Compound	System	Functional	Remark	Maximum deposition temperature within the ALD window, scanned from 50 to 400 °C [°C]
thermal ALD of Rh on Rh(111) from Rh(C2H4)2Cp, then H2O	doses: 10 Pa for 2 s then 100 Pa for 10 s, with 5 s purges	a mean-field microkinetic model on optB88-vdW//rev-vdW-DF2 (worse than guessing on published processes)	this model missed its lab check; the model has no sink for the precursor's carbon, so any that stays limits growth; no sign that the precursor is stable	400
Ru(C₆H₆)(CHD)-based thermal ALD of Ru on a Ru(10-15) substrate with N₂H₄ as the counter-reactant	doses: 10 Pa for 2 s then 100 Pa for 10 s, with 5 s purges, chd: 1,3-cyclohexadiene	a mean-field microkinetic model on RPBE//rev-vdW-DF2 (worse than guessing on published processes)	this model missed its lab check; every site acts as a step edge in the model; the precursor already loosens a ligand as it lands; the model has no sink for the precursor's carbon, so any that stays limits growth; no sign that the precursor is stable; the window has gaps	400
Ir thermal ALD on Ir(111) with Ir(acac)3 as precursor, NH₃ as first co-reactant and H₂ as second co-reactant	doses: 10 Pa for 2 s then 100 Pa for 10 s then 100 Pa for 10 s, with 5 s purges, acac: acetylacetonate	a mean-field microkinetic model on optB88-vdW//rev-vdW-DF2 (worse than guessing on published processes)	this model missed its lab check; the model has no sink for the precursor's carbon, so any that stays limits growth; no sign that the precursor is stable	400